Simulation summary

ωB97M(2) with measured sublimation enthalpies predicts that the reaction 1/2 [RhCl3]2(g) + SiH3CH3(g) → Rh(s) + SiCl3CH3(g) + 3/2 H2(g) (remark: the same calculation in ωB97M-V missed its lab check) has a reaction enthalpy at 298 K of -4.89 eV.
ωB97M(2) with measured sublimation enthalpies gives the reaction Mo(CH2CHCH2)Cp(CO)2(g) + 1/3 CH3OH(g) → Mo(s) + 8/3 CH2CCH2(g) + 1/3 HCHO(g) + 2 CO(g) (remark: the same calculation in ωB97M-V missed its lab check) a reaction enthalpy at 298 K of 5.16 eV.
ωB97M-V with measured sublimation enthalpies and rev-vdW-DF2's formation energy of the solid gives the reaction Ti(C6H6)2(g) + 3/2 [Al(N(CH3)2)3]2(g) → Al3Ti(s) + 2 C6H6(g) + 9 CH3NCH2(g) + 9/2 H2(g) (remark: this method missed its lab check) a reaction enthalpy at 298 K of 13.55 eV.
ωB97M(2) with measured sublimation enthalpies and rev-vdW-DF2's formation energy of the solid gives the reaction 3 Al(CH3CH(CH2)CH3)3(g) + 1/3 [CuCl]3(g) → CuAl2(s) + Al(CH3CH(CH2)CH3)2Cl(g) + 7 CH3C(CH2)CH3(g) + 7/2 H2(g) (remark: the same calculation in ωB97M-V missed its lab check) a reaction enthalpy at 298 K of 3.19 eV.
ωB97M(2) with measured sublimation enthalpies gives the reaction Ru(cymene)(tmm)(g) + 7 N2H4(g) → Ru(s) + 14 HCN(g) + 17 H2(g) (cymene: p-cymene, tmm: trimethylenemethane) (remark: the same calculation in ωB97M-V missed its lab check) a reaction enthalpy at 298 K of 11.58 eV.
ωB97M(2) with measured sublimation enthalpies and rev-vdW-DF2's formation energy of the solid predicts that the reaction Co(CO)3(NO)(g) + Al(CH3)3(g) → CoAl(s) + HCN(g) + 4 CO(g) + 2 H2(g) + CH4(g) (remark: the same calculation in ωB97M-V missed its lab check) has a reaction enthalpy at 298 K of 2.30 eV.
CCSD(T) with measured sublimation enthalpies and rev-vdW-DF2's formation energy of the solid gives the reaction 4 Al(CH3)3(g) + RhCl3(g) → RhAl(s) + 3 Al(CH3)2Cl(g) + 6 CH3(g) a reaction enthalpy at 298 K of 0.83 eV.
ωB97M(2) with measured sublimation enthalpies predicts that the reaction Ir(MeCp)(cod)(g) + 5 HCHO(g) → Ir(s) + 19/6 cyclo[C(CH2)CHCHCHCH](g) + 5 H2O(g) (cod: 1,5-cyclooctadiene) (remark: the same calculation in ωB97M-V missed its lab check) has a reaction enthalpy at 298 K of -0.44 eV.
CCSD(T) with measured sublimation enthalpies and rev-vdW-DF2's formation energy of the solid predicts that the reaction 5 Al(CH3)3(g) + TiF4(g) → TiAl(s) + 4 Al(CH3)2F(g) + 7 CH3(g) has a reaction enthalpy at 298 K of 10.20 eV.
ωB97M(2) with measured sublimation enthalpies and rev-vdW-DF2's formation energy of the solid predicts that the reaction Cu(acac)2(g) + 7/2 [AlH(CH3)2]2(g) → CuAl(s) + Al(acac)(CH3)2(g) + AlH2(acac)(g) + 4 Al(CH3)3(g) + 5/2 H2(g) (acac: acetylacetonate) (remark: the same calculation in ωB97M-V missed its lab check) has a reaction enthalpy at 298 K of -2.57 eV.
CCSD(T) with measured sublimation enthalpies gives the reaction Pt(MeCp)(CH3)3(g) + H2(g) → Pt(s) + cyclo[C(CH2)CHCHCHCH](g) + 3 CH4(g) a reaction enthalpy at 298 K of -2.04 eV.
ωB97M(2) with measured sublimation enthalpies and rev-vdW-DF2's formation energy of the solid gives the net reaction MoO2Br2(g) + 5SiH2Cl2(g) = MoSi2(s) + SiBr2(g) + 2SiO(g) + 10HCl(g) (remark: the same calculation in ωB97M-V missed its lab check) a reaction enthalpy at 298 K of 8.43 eV.